Computed values

hexagonal Al₅Ba₃ [P6₃/mmc]
functional: r2SCAN, for the best-conducting or the mean polarisation
remark: above a zero of ε1 at 0.51 eV that is too damped to count
energy of the lowest plasmon for the best-conducting or the mean polarisation: 10.34 eV

LiNiPO4 [Pnma]
functional: r2SCAN+U
magnetic moment: 0.00 μB per atom

MgS [F-43m]
functional: r2SCAN with the gap of HSE06, with independent particles
highest principal long-wave refractive index: 1.97
energy of the single oscillator that stands for its dispersion: 7.9 eV

tetragonal Ca₃Ga₂O₁₂Pb₂Si [I4₁/acd]
functional: DFT-r2SCAN
lattice thermal conductivity in its best direction at 300 K by the Boltzmann equation in r2SCAN: 4.20 W/(m K)

orthorhombic La₂O₅Sr₂ [Cmcm]
functional: DFT-PBEsol
formation energy: -3.12 eV per atom

Cu2GaAlO4 [P-3m1], (10-10) surface
functional: DFT-r2SCAN
surface energy: 0.97 J/m²

rhombohedral CuGePS [R3m]
functional: Boltzmann equation in r2SCAN+rVV10
share of the lattice thermal conductivity that is tunnelling between modes at 300 K by the Boltzmann equation in r2SCAN: 0.00 %
mean width of the phonons, as a share of their frequency, at 300 K by the Boltzmann equation in r2SCAN: 1.10 %

D0a Cu₃Ti(100)
functional: DFT-r2SCAN
work function: 4.64 eV

triclinic Br₂Ni₅O₁₂S₄ [P1̄], gap: HSE06, wavelength: 193, period: 100, width: 30, height: 150
functional: Meep, on r2SCAN+U with the gap of HSE06
wire-grid extinction ratio at 193 nm: 6.9 dB
wire-grid transmittance at 193 nm: 65 %

monoclinic Be₂Te₃Zn [Cc]
functional: Boltzmann equation in r2SCAN+rVV10
share of the lattice thermal conductivity that is tunnelling between modes at 300 K by the Boltzmann equation in r2SCAN: 0.55 %
ratio of the best direction's lattice thermal conductivity to the worst's at 300 K by the Boltzmann equation in r2SCAN: 1.17
lattice thermal conductivity in its worst direction at 300 K by the Boltzmann equation in r2SCAN: 16.70 W/(m K)
mean width of the phonons, as a share of their frequency, at 300 K by the Boltzmann equation in r2SCAN: 0.49 %
mean lattice thermal conductivity at 300 K by the Boltzmann equation in r2SCAN: 18.23 W/(m K)

orthorhombic RhSiZr [Pnma], spin-orbit: if heavy
functional: anisotropic Eliashberg theory in r2SCAN
superconducting temperature by anisotropic Eliashberg theory in r2SCAN, with any correction for spin-orbit coupling: 2.9 K

La2ZnSb4 [P-4m2]
functional: linear response in r2SCAN
electron-phonon coupling λ: 0.38

SiS [Cmc21]
functional: rev-vdW-DF2
density: 2.26 g/cm³
energy above competing phases: 62 meV/atom
experiment: SiS (phase not stated): density 1.85 g/cm³

orthorhombic DyPtSi [Pnma]
functional: DFT-r2SCAN
phonon-limited resistivity at 300 K along the best direction in r2SCAN: 23.40 μΩ cm

orthorhombic Ba₂Mn₂O₅ [Cmcm]
functional: r2SCAN+U
volume: 14.7 Å³ per atom

orthorhombic ordered Mg₀.₈Zn₀.₂Se [Cmc2₁]
functional: DFT-r2SCAN
formation energy: -1.34 eV per atom

orthorhombic Co₃CuY₄ [Pmm2]
functional: DFT-PBEsol
bulk modulus: 77 GPa

trigonal Ba₄Nb₂O₉ [P3̄c1]
functional: DFT-HSE06
calculated least direct gap: 4.98 eV

CsAgNpS3 [Cmcm]
functional: DFT-HSE06
calculated band gap: 2.02 eV

trigonal C₃LiNiO₆ [P3̄1m]
functional: r2SCAN+U
magnetic moment: 0.00 μB per atom

hexagonal Hf₆NiSn₂ [P6̄2m]
functional: Ziman's formula (on r2SCAN's electron-phonon coupling, with PBEsol's spin-orbit correction)
rise of the phonon-limited resistivity with temperature at 300 K in r2SCAN, with any correction for spin-orbit coupling: 0.346 % per K

monoclinic Fe₃O₈Si₂ [P2₁/c], temperature: 300
functional: DFT-HSE06
remark: without scattering by spins
lattice thermal conductivity in its best direction at 300 K by the Boltzmann equation in HSE06: 6.75 W/(m K)
mean lattice thermal conductivity with one isotope of each element at 300 K by the Boltzmann equation in HSE06: 6.10 W/(m K)
lattice thermal conductivity along a at 300 K by the Boltzmann equation in HSE06: 5.80 W/(m K)
lattice thermal conductivity along b at 300 K by the Boltzmann equation in HSE06: 6.75 W/(m K)
lattice thermal conductivity along c at 300 K by the Boltzmann equation in HSE06: 5.74 W/(m K)

monoclinic Ag₂Mg₂O₆Te [C2/m]
functional: r2SCAN+rVV10
magnetic moment: 0.00 μB per atom

monoclinic Se₃Ta₂ [P2₁/m]
functional: r2SCAN+rVV10
formation energy: -0.87 eV per atom